DFT results

formula & system & theory & remark & result \\
\hline
otherwise hydrogen-terminated Si(001) 2x1 surface & reaction Si2H6(g) → SiH3* + SiH3* (dissociative adsorption) at neighbouring atoms of two dimers in one row (bare Ge and bare Ge), slab model with a 2.36 nm² lateral cell & r²SCAN+rVV10 & - & final-state Si–Ge bond length (shorter of the two bonds formed) 2.37 Å; bond length d_Si–Ge in the reaction product (longer of two new bonds) 2.38 Å \\
H-covered Ge(111) & reaction Si2H6(g) + H* → Si2H5* + H2(g) (exchange with a surface group; the molecule's Si atom gives one of its own H atoms to the leaving group, and takes the surface's) at a surface Ge atom, 1.25 nm² cell & r²SCAN+rVV10 & - & product-state bond length of the newly formed Si–Ge bond 2.39 Å; product-state bond length of the newly formed Si–H bond 1.49 Å \\
clean Si0.75Ge0.25(001)-(2×1) at the in-plane lattice constant of Si (−1.0% strain) & reaction SiH2Cl2(g) → SiHCl2* + H* (dissociative adsorption; SiHCl2 goes to the Ge atom and H to the Si atom) at the two atoms of one dimer (bare Si and bare Ge), slab model with a 2.36 nm² lateral cell & r²SCAN+rVV10 & one random arrangement of the alloy & product-state bond length of the newly formed Si–Ge bond 2.37 Å; product-state bond length of the newly formed H–Si bond 1.49 Å \\